Computed values

Calculations on B3 AlSb (+3% biaxial strain parallel to (001)) with HSE06@PBE yield a calculated smallest direct gap of 1.669 eV. Experimentally, AlSb (F-43m) has a smallest direct gap of 2.22 eV (single crystal, 300 K, p-type, electroreflectance).